At the PET-OMAD-S (machine-learned potential) level, MoTiN₂ [R3̄m] shows a ΔEf of -1.13 eV/atom. At the PET-OMat-S (machine-learned potential) level, Sn₂Cu₃In₂Pd [Pm] shows a ΔEf of -0.04 eV/atom. According to SCAN, Al₃NiPtCo [Amm2] (remark: doubtful: it includes the strain energy of another functional's geometry) has a ΔEf of -0.92 eV/atom. According to MACE-MPA-0+D3(BJ) (machine-learned potential), In₂Al₂PBi₃ [Pmm2] has a ΔEf of 0.03 eV/atom.